Within harmonic transition-state theory on optB88-vdW//rev-vdW-DF2, the conversion of adsorbed CH2CH(O)CCH and adsorbed oxygen into adsorbed CHCCH(CH)O and adsorbed OH on Rh(100) (remark: the same calculation in rev-vdW-DF2 missed its lab check on barriers) is found to have a log10 of the forward rate constant in s⁻¹ (200 °C, per site at unit coverages) of 1.9, a log10 of the forward rate constant in s⁻¹ (300 °C, per site at unit coverages) of 3.8, a log10 of the forward rate constant in s⁻¹ (400 °C, per site at unit coverages) of 5.1 and a log10 of the backward rate constant in s⁻¹ (300 °C, per site at unit coverages) of 3.9.
the reaction IrCp(CO)* → Ir(CO)* + (Cp)* on Ir(100) was studied in harmonic transition-state theory on optB88-vdW//rev-vdW-DF2 (remark: the same calculation in rev-vdW-DF2 missed its lab check on barriers; an adsorbate's ring lies on the surface, and has nearly left its metal), where its log10 of the forward rate constant in s⁻¹ (200 °C) equals 4.2, its log10 of the forward rate constant in s⁻¹ (300 °C) equals 5.8 and its log10 of the forward rate constant in s⁻¹ (400 °C) equals 7.0.